DFT results

formula	symmetry	case	method	remark	mean outward shift of the defect site's first shell of neighbours [Å]	largest shift of a host atom [Å]
Ba2CdSb2	Ibam, #72	neutral Ba monovacancy (VBa), periodic cell with 30 atoms	r²SCAN	-	-0.081	0.980
Hg2Zn4SeTe5	Cm, #8	neutral Te-on-Hg antisite (TeHg) (next to 2 Se and 2 Te), periodic cell with 36 atoms	r²SCAN	-	0.172	0.437
YAgS2	P-421m	neutral Y vacancy, 32-atom cell	r²SCAN	-	0.090	0.239
Sc2MnNiO6	P21/c	neutral Ni vacancy, 40-atom cell	r²SCAN	not the ground state	0.046	0.335